TlInGa2Cl8 (P-3) was studied in r2SCAN+rVV10, where its electron mass (in the ab plane) equals 1.7 m_e and its electron mass (along c) equals 0.97 m_e. Hf4InSnN2 (P-6m2) was studied in r2SCAN, where its elastic constant (C11) equals 269 GPa, its elastic constant (C12) equals 81.0 GPa, its elastic constant (C13) equals 117 GPa, its elastic constant (C33) equals 260 GPa and its elastic constant (C44) equals 100 GPa. Ruthenium-99 Mössbauer spectra of LiSr2RuO6 (P2_1/c) was studied in r2SCAN, where its isomer shift against Ru metal (Ru) equals 0.60 mm/s and its quadrupole coupling (Ru) equals -0.03 mm/s. ZrIr2 (Fd-3m) was studied in r2SCAN, where its field gradient Vzz (Zr) equals 0.00 ×10²¹ V/m². Within r2SCAN, Ti3WMn2 (P4/mmm) is found to have an interband ε2 (0.5 eV) of 115, an interband ε2 (0.75 eV) of 55, an interband ε2 (1 eV) of 32, an interband ε2 (1.25 eV) of 30, an interband ε2 (1.5 eV) of 27 and an interband ε2 (2 eV) of 17. Within r2SCAN, LiMgAsO4 (Pnma) is found to have a quadrupole coupling size (Mg) of 4.65 MHz, a highest NQR line (Mg) of 1.39 MHz, a field gradient Vzz (As) of -3.17 ×10²¹ V/m², a field gradient's asymmetry (As) of 0.70, a quadrupole coupling size (As) of 23.8 MHz and a highest NQR line (As) of 12.8 MHz. XeF2 (I4/mmm) was studied in r2SCAN+rVV10, where its electron density of states mass equals 2.4 m_e, its effective density of conduction states at 300 K equals 9.2e+19 per cm³, its distance to the next conduction band equals 4.76 eV, its hole mass equals 2.1 m_e, its hole density of states mass equals 3.3 m_e and its effective density of valence states at 300 K equals 1.5e+20 per cm³. Within HSE06, Ag3Ni3PdO8 (C2/m) is found to have a calculated least direct gap of 1.08 eV. Within r2SCAN, iridium-193 Mössbauer spectra of NiRh2Ir (P4mm) is found to have an isomer shift against Ir metal (Ir) of 0.59 mm/s. YNb2Ir2 (I4/mmm) was studied in r2SCAN, where its states at the Fermi level per eV per atom of its element (Y 4d) equals 0.72, its states at the Fermi level per eV per atom of its element (Nb 4d) equals 0.66 and its states at the Fermi level per eV per atom of its element (Ir 5d) equals 0.20. Within r2SCAN, TiNiRhCu (Pmmm) is found to have an interband ε2 (0.5 eV) of 11, an interband ε2 (0.75 eV) of 15, an interband ε2 (1 eV) of 25, an interband ε2 (1.25 eV) of 37, an interband ε2 (1.5 eV) of 47 and an interband ε2 (2 eV) of 56. Within r2SCAN, Yb2Ga (Pnma) is found to have a unscreened plasma energy of free electrons of 1.58 eV, a least unscreened plasma energy over polarisations of 1.34 eV, a lowest plasmon of 12.28 eV, a sunlight absorbed by an opaque piece of 44 %, a daylight through a 10 nm film of 24 % and a width of hyperbolic range of 0.00 eV. Within GW (G0W0 from r2SCAN), SrCaSi2P4 (I-4) is found to have a calculated band gap of 2.31 eV. Within r2SCAN, Au2In (Cmc2_1) is found to have an interband ε2 (0.5 eV) of 38, an interband ε2 (0.75 eV) of 52, an interband ε2 (1 eV) of 64, an interband ε2 (1.25 eV) of 48, an interband ε2 (1.5 eV) of 39 and an interband ε2 (2 eV) of 21. La3Mg2Ga9 (Immm) was studied in r2SCAN, where its shear modulus equals 43.8 GPa, its Young's modulus equals 108 GPa, its Poisson ratio equals 0.23, its density equals 6.17 g/cm³, its hydrostatic bulk modulus equals 66.6 GPa and its universal anisotropy index equals 0.45. Within r2SCAN, Zr3InN (P4/mbm) is found to have a mean Bader charge (Zr) of 1.18 e, a mean Bader charge (In) of -1.54 e and a mean Bader charge (N) of -2.01 e.